Calculated properties

anatase (TiO₂), Cu-on-Ti substitution, spin state with total moment 3 μB for defect charge 0 and 2 μB for defect charge -1 | DD-r2SCAN (remark: the same atoms are lower as another defect) | mass-weighted displacement ΔQ between the charge states (0/-1) 2.44 amu^½ Å | largest displacement of an atom between the charge states (0/-1) 0.20 Å
diamond cubic Si (space group Fd-3m), N on Si's site next to interstitial Ni, net spin 0 μB at charge +1 and 1 μB at charge 0, in a metastable form at charge 0 | HSE | mass-weighted displacement ΔQ between the charge states (+1/0) 2.85 amu^½ Å | largest displacement of an atom between the charge states (+1/0) 0.26 Å